First-principles data

According to one-shot HSE06 on r²SCAN+rVV10 orbitals and geometries, a self-supporting (101)-cut sheet of tetragonal anatase (I41/amd) TiO2 made up of 2 layers of cations (before adsorption) (remark: not checked against measurements) has a specific surface energy (mean of both faces) of 0.50 J m-2.

At the B3LYP-D4/C-PCM level, the fourth transition state in the aqueous cleavage of the Ge-O bond of GeCl2(OH)-OGeH3 (a cluster model of GeO2) by acid hydrolysis with H3O⁺ (3 further explicit waters, etchant at 1 mol/L, associative path; at this point: Ge-O breaks) shows a d(Ge–O) for the bond to the leaving group of 2.572 Å and an imaginary-mode frequency νi (magnitude) of 52 cm⁻¹.

At the r2SCAN level, interstitial H in BN (F-43m) (neutral, 1 unpaired electron) shows a nearest-neighbor H–N distance of 1.07 Å, a bond-stretching force constant k between H and its nearest N neighbor of 14.9 eV/Å², a nearest-neighbor H–B distance of 1.29 Å, a bond-stretching force constant k between H and its nearest B neighbor of -1.3 eV/Å², a H–B distance (2nd to 4th nearest B atoms) of 2.01 Å and a radial force constant kr between H and each of the 2nd to 4th closest neighbouring B atoms of 3.8 eV/Å².

At the ωB97M-V//ωB97X-D3(BJ) level, gaseous AlF3(CO) (name: carbonyltrifluoroaluminium) (remark: not checked against measurements; DFT may falsely share the charge between the ion's pieces) shows an adiabatic ionisation energy (cation relaxes to weakly associated fragments) of 12.85 eV.

According to PBEsol on rescaled r²SCAN geometries, an unsupported (100) film with a thickness of 2.87 nm, made of NiSi2 (nickel silicide) (Fm-3m) (thickness 21 atomic layers, two Si-terminated surfaces, T = 300 K, I ∥ [011]) (remark: not checked against measurements) has a ballistic conductance per unit width of 23.2 G₀/nm, a specific ballistic conductance Gb/A of 0.624 ×10¹⁵ S/m², a specific ballistic conductance (G/A) divided by its bulk value of 1.07 and a conductivity relative to bulk at the same constant relaxation time of 0.988.

At the harmonic transition-state theory on optB88-vdW//rev-vdW-DF2 level, the decomposition of surface-bound CHNH2 to surface-bound CHNH and hydrogen adatom on Mo(321) (remark: the same calculation in rev-vdW-DF2 missed its lab check on barriers) shows a log10 kf(200 °C) in s⁻¹ of 5.5, a log10 kf(300 °C) in s⁻¹ of 6.8, a log10 kf(400 °C) in s⁻¹ of 7.7 and a log10 of the reverse rate constant in s⁻¹ at 300 °C, per site at unit coverages of -3.5.

At the PBEsol level, antipolar orthorhombic (Pbca) ZrO2 with Ge on 6.25% of the cation sites, with the dopants filling adjacent cation planes in turn, normal to the polar phase's c axis (Zr30Ge2O64 cell at its equilibrium lattice parameters) (remark: not checked against measurements) shows a calculated band gap (counting any defect levels) of 3.15 eV.

At the rev-vdW-DF2 level, the reaction Mo(N(CH3)2)2* → Mo(CH3NCH2)(N(CH3)2)* + H* on Si-terminated hexagonal MoSi2(10-11) (remark: the barrier may be too low, as DFT didn't follow the whole path) shows a transition-state C–H bond length for the bond being broken of 1.57 Å, a ν_imag of the transition state (magnitude, slab frozen) of 872 cm⁻¹, a net Bader charge of the adsorbate at the transition state of -0.17 e and a zero-point energy correction to the forward activation energy of -0.14 eV.

According to r²SCAN+rVV10//rev-vdW-DF2, Ta(HN(CH3)2)(NH) adsorbed on N-terminated ε-TaN(10-11) (remark: the same calculation in rev-vdW-DF2 missed its lab check) has a formation energy referenced to solid Ta and gas-phase CH4, NH3 and H2 of -0.31 eV.

According to optB88-vdW//rev-vdW-DF2, atomic I adsorbed on Al/Rh-terminated RhAl(110) (remark: the same calculation in rev-vdW-DF2 missed its lab check on binding energies) has a harmonic free energy of adsorption at 10 Pa and 200 °C of -2.07 eV, a harmonic free energy of adsorption at 10 Pa and 300 °C of -1.87 eV and a harmonic free energy of adsorption at 10 Pa and 400 °C of -1.67 eV.

According to rev-vdW-DF2//r²SCAN+rVV10, the reaction Sn* + 4 F* + SiCl4(g) → Sn vacancy + SnF3Cl(g) + SiFCl3(g) at a top Sn atom (originally bonded to 6 F) on (001) SnF4 (simulation cell with a 1.65 nm² cross-section parallel to the surface) (remark: r2SCAN+rVV10 missed its lab check on which materials etch) has an energy change of the overall reaction per etched atom of 2.38 eV.

According to transition-state theory on HSE06-D3(BJ)//r²SCAN+rVV10, benzaldehyde adsorbed on a-HfO2 with a surface OH coverage of 6.7 per nm² (cell footprint 1.19 nm², gas pressure set to 10 Pa) (remark: not checked against measurements; one patch of a glass that a learned potential made) has a lg θeq for molecular adsorption at 250 °C, with no reactions considered of -0.8.